Calculated properties

Task: estimate the PBEsol on HSE06 geometries result for Mo on Si's site in 3C-SiC (space group F-43m) (3C polytype, charge +1, spin 1/2, about D2d symmetry, nucleus: Si with 4 C at 1.88 to 1.89 Å, 5.34 Å from the atom with the most spin, mean of 8 alike) (remark: the isotropic part lacks core polarization).
Answer: isotropic part of the ²⁹Si hyperfine tensor -2.00 MHz and silicon-29 dipolar hyperfine coupling constant (A∥ − A_iso)/2 -0.10 MHz

Task: estimate the r2SCAN on HSE06 geometries result for the S_O–B_Si pair in low quartz (silicon dioxide) (charge 0, spin 1/2, about C1 symmetry, nucleus: Si with 3 O at 1.61 Å and 1 S at 2.09 Å, 2.09 Å from the atom with the most spin) (remark: the isotropic part lacks core polarization).
Answer: isotropic part of the ²⁹Si hyperfine tensor 30.3 MHz and silicon-29 dipolar hyperfine coupling constant (A∥ − A_iso)/2 -0.54 MHz

Q: What does PBEsol on HSE06 geometries give for the Crᵢ–Au_Si pair in diamond cubic silicon (charge -1, spin 2, about Cs symmetry, nucleus: Si with 4 Si at 2.36 Å, 6.08 Å from the atom with the most spin, mean of 2 alike) (remark: not a gapped ground state in this method; sensitive to the k-mesh; the isotropic part lacks core polarization)?
A: The isotropic part of the ²⁹Si hyperfine tensor is 0.94 MHz and the silicon-29 dipolar hyperfine coupling constant (A∥ − A_iso)/2 is 0.47 MHz.

Task: estimate the PBEsol on HSE06 geometries result for the Y_Hf–Y_Hf pair in hafnium orthosilicate (space group I4₁/amd) (charge 0, spin 1, about C2h symmetry, nucleus: Si with 4 O at 1.59 to 1.68 Å, 1.68 Å from the atom with the most spin, mean of 2 alike) (remark: the isotropic part lacks core polarization).
Answer: isotropic part of the ²⁹Si hyperfine tensor 10.5 MHz and silicon-29 dipolar hyperfine coupling constant (A∥ − A_iso)/2 -0.31 MHz

Q: What does r2SCAN on HSE06 geometries give for the point defect Pd_Si in beta-silicon nitride (charge -2, spin 1, about Cs symmetry, nucleus: Si with 4 N at 1.66 to 1.75 Å, 3.19 Å from the atom with the most spin, mean of 2 alike) (remark: the isotropic part lacks core polarization)?
A: The isotropic part of the ²⁹Si hyperfine tensor is 4.60 MHz and the silicon-29 dipolar hyperfine coupling constant (A∥ − A_iso)/2 is -0.73 MHz.

Task: estimate the r2SCAN on HSE06 geometries result for the Si_C–S_C pair in diamond (carbon) (charge -1, spin 1/2, about Cs symmetry, nucleus: Si with 3 C at 1.72 to 1.73 Å and 1 S at 1.93 Å, part of the defect, 2.73 Å from the atom with the most spin) (remark: the isotropic part lacks core polarization).
Answer: isotropic part of the ²⁹Si hyperfine tensor -33.4 MHz and silicon-29 dipolar hyperfine coupling constant (A∥ − A_iso)/2 -1.35 MHz

Q: What does HSE06 hybrid DFT give for the Si_As–O_As pair in ZB gallium(III) arsenide (charge -1, spin 1/2, about C1 symmetry, nucleus: Si with 4 Ga at 2.37 to 2.42 Å, part of the defect, 4.53 Å from the atom with the most spin) (remark: this charge is never the stable one; rough, as it's sensitive to the k-mesh; the isotropic part lacks core polarization)?
A: The isotropic part of the ²⁹Si hyperfine tensor is -3.37 MHz and the silicon-29 dipolar hyperfine coupling constant (A∥ − A_iso)/2 is -0.94 MHz.

Task: estimate the r2SCAN on HSE06 geometries result for the W_Hf–Si_Hf pair in HZO (space group Pc) (polar orthorhombic phase, Hf and Zr in alternate (001) planes, charge 0, spin 1, about C1 symmetry, nucleus: Si with 4 O at 1.65 to 1.70 Å, part of the defect, 4.15 Å from the atom with the most spin) (remark: the isotropic part lacks core polarization).
Answer: isotropic part of the ²⁹Si hyperfine tensor -0.91 MHz and silicon-29 dipolar hyperfine coupling constant (A∥ − A_iso)/2 -0.27 MHz

Q: What does PBEsol on HSE06 geometries give for the point defect Ni_Si in disilicon dinitride oxide (space group Cmc2₁) (charge -1, spin 3/2, about C1 symmetry, nucleus: Si with 1 O at 1.59 Å and 3 N at 1.73 to 1.74 Å, 3.15 Å from the atom with the most spin) (remark: the isotropic part lacks core polarization)?
A: The isotropic part of the ²⁹Si hyperfine tensor is -6.32 MHz and the silicon-29 dipolar hyperfine coupling constant (A∥ − A_iso)/2 is -1.03 MHz.

Task: estimate the PBEsol on HSE06 geometries result for the Si_Hf–S_O pair in monoclinic hafnia (charge +1, spin 1/2, on the O site with 4 Hf at a mean 2.20 Å, about C1 symmetry, nucleus: Si with 4 O at 1.66 to 1.83 Å and 1 S at 2.18 Å, part of the defect, 2.18 Å from the atom with the most spin) (remark: this charge is never the stable one; the isotropic part lacks core polarization).
Answer: isotropic part of the ²⁹Si hyperfine tensor 6.32 MHz and silicon-29 dipolar hyperfine coupling constant (A∥ − A_iso)/2 0.33 MHz

Task: estimate the r2SCAN on HSE06 geometries result for the Hᵢ–Va_O pair in zircon-type ZrSiO₄ (charge 0, spin 1/2, about Cs symmetry, nucleus: Si with 1 H at 1.47 Å and 3 O at 1.61 to 1.62 Å, 3.2 Å from the atom with the most spin) (remark: this charge is never the stable one; the isotropic part lacks core polarization).
Answer: isotropic part of the ²⁹Si hyperfine tensor -240 MHz and silicon-29 dipolar hyperfine coupling constant (A∥ − A_iso)/2 -6.64 MHz

Task: estimate the HSE06 hybrid DFT result for the point defect Pt_Si in zinc-blende SiGe (an ordered alloy, charge +1, spin 1/2, about C3v symmetry, nucleus: Si with 4 Ge at 2.39 to 2.41 Å, 4.02 Å from the atom with the most spin, mean of 3 alike) (remark: sensitive to the k-mesh; the isotropic part lacks core polarization).
Answer: isotropic part of the ²⁹Si hyperfine tensor -24.0 MHz and silicon-29 dipolar hyperfine coupling constant (A∥ − A_iso)/2 -5.16 MHz